[r²SCAN] tetragonal Cs2HgF4 [I4/mmm], at 2 GPa: directionally averaged hole effective mass (harmonic mean) = 0.835 m_e